(111)-stacked superlattice of perovskite-structured CaTiO3 and CaHfO3, 2/2 SL, zero-stress cell, space group 7 (Pc), pseudocubic frame, a ≤ b ≤ c; PBEsol on r²SCAN+rVV10 geometries (remark: not checked against measurements); average hafnium Born charge along a: 6.00 e; site-averaged b-axis Born effective charge of hafnium: 6.07 e; Born effective charge along c averaged over all Hf ions: 6.07 e; average oxygen Born charge along a: -2.86 e; site-averaged b-axis Born effective charge of oxygen: -2.89 e; Born effective charge along c averaged over all O ions: -2.89 e
RuAl (Pm-3m), H-O pair (interstitial H and interstitial O), CsCl type structure, 108-site supercell, 2.65 Å apart, sharing 1 host neighbour, H beside 2 Ru and 2 Al, O beside 2 Al and 2 Ru; r2SCAN; change in relaxation volume upon pair formation: 0.0 Å3; maximum displacement d_max of the host atoms: 0.37 Å; H Bader charge: -0.55 e; d_min(H-Ru): 1.70 Å; O Bader charge: -1.42 e; d_min(O-Al): 1.80 Å
Ba:Hf0.5Zr0.5O2 in the antipolar Pbca phase, 3.12 cation% Ba, with compensating V_O on 1.56% of O sites, Zr16Hf15BaO63 SQS supercell, one configuration, matched to the polar phase's (001) plane at +1% biaxial strain, own lowest-energy orientation; r²SCAN+rVV10; effective coordination number around O: 3.3; average bond length of O: 2.140 Å
fully strained Al0.25Ga0.75N on (0001) GaN, Al atom (bonded to 3 N at 1.85 to 1.86 Å; 2.0 Å from the defect's centre; 6.1 Å into the Al0.25Ga0.75N from the interface at the N face (000-1) of GaN) at an N vacancy (charge +1; 6.1 Å into the Al0.25Ga0.75N from the interface at the Ga face (0001) of GaN) in a stack; PBEsol ΔSCF on HSE06 geometries (remark: atoms' shifts narrowly missed their lab check; one small model of the interface; the alloy is an ordered stand-in; the frozen core made Al's shifts 12% off in test molecules); Al 2p BE shift (reference: mean line position inside defect-free Al0.25Ga0.75N): 0.72 eV; initial-state (IS) core-level shift ΔE_IS of Al 2p, with the mean binding energy inside the defect-free Al0.25Ga0.75N taken as zero: 1.06 eV; final-state contribution to the Al 2p binding-energy shift relative to the mean line inside defect-free Al0.25Ga0.75N: -0.34 eV
diffusion of the N vacancy in bulk rock-salt ZrN; r2SCAN (remark: not checked against measurements); activation energy for migration: 3.51 eV
Cu interstitial inside the layer of free-standing monolayer 2H-MoSe2; rev-vdW-DF2 (remark: the same atoms are lower as another defect; not checked against measurements); E_f(q = 0), μ_Cu = μ(fcc Cu): 4.80 eV
Ta-doped β-Ga2O3 (C2/m, 4.17% of Ga sites substituted, 1.6×10²¹ cm⁻³), ordered array of neutral impurities, 6 nearest-neighbor O, pure host's r2SCAN lattice, local symmetry C_s, spin-orbit coupling neglected; TASK on r²SCAN geometries (remark: not checked against measurements; dopant states pin the Fermi level, so the carrier count is an estimate); ΔE_VBM (doped minus undoped, host cores aligned): -0.079 eV; Bloch character retained by the valence band edge: 95 %; Ta share of the VB edge: 0.0 %; minority-minus-majority spin splitting of the valence band maximum (VBM): -0.001 eV; ΔE_C on doping (host-core aligned): 0.048 eV; Bloch spectral weight of the CB edge: 73 %
OH-terminated 4H-SiC(0001) (one OH per surface Si atom), N atom (bonded to 2 C and Zr; accepting an H bond from O; one of 4 alike) of intact adsorbed Zr(NMe2)4, at a coverage of 1.02/nm²; r²SCAN+rVV10 (remark: an idealized termination; at best metastable, as a reacted form is lower); distance from N to its nearest bonded C neighbour: 1.45 Å; d_max(N–C): 1.46 Å; interatomic distance between bonded N and Zr atoms: 2.13 Å; H···A hydrogen-bond length (accepted from O): 1.66 Å; z − z(top heavy atom of the adsorbate-free surface): 2.4 Å
bulk BAs (F-43m) in which 1.56% of the boron sites are occupied by beryllium (impurity density 5.7×10²⁰ cm⁻³), periodic charge-neutral doping, pristine r2SCAN lattice constants, SOC not included; HSE06 on r²SCAN geometries (remark: not checked against measurements); penetration of the Fermi level into the valence band: 0.247 eV; E_CBM − E_F: 2.000 eV
amorphous Ga-Zn oxide (Ga:Zn = 1:1), O atom (bonded to 1 Ga and 3 Zn; 3.87 Å from the defect) at an O vacancy holding one H (charge -1; as H on metal; the missing O was bonded to 2 Ga and 2 Zn; nearest metals Ga at 1.1 Å, Ga at 1.7 Å, Zn at 2.3 Å, Zn at 2.4 Å and Zn at 3.5 Å); LAK on r²SCAN geometries (remark: such values missed their lab check; a learned potential made the glass; metals trap two of the electrons); ¹⁷O C_Q: -2.99 MHz
clean GaAs (111)B substrate with the (2×2) surface structure, reaction SiH4(g) → SiH3* + H* (dissociative adsorption) at two atoms of one trimer (bare As and bare As), 1.66 nm² supercell; HSE06-D3(BJ)//r²SCAN+rVV10 (remark: r2SCAN+rVV10 missed its lab check on barriers; a lower path may exist); transition-state energy relative to the adsorbed state: 2.02 eV; E_TS relative to separated reactants: 1.63 eV; overall energy barrier (largest rise from any state to a later one): 2.02 eV
bixbyite indium oxide (#206), Si_{In}-Mg_{In} associate, charge +1, spin 1/2, on the In site with 6 O at a mean 2.18 Å and the In site with 6 O at a mean 2.19 Å, about C1 symmetry, nucleus: O with 4 In at 2.13 to 2.23 Å, 2.67 Å from the atom with the most spin; HSE06 (remark: a lower, rearranged state exists); p contribution to the site's PAW-sphere spin magnetisation: 0.035 electrons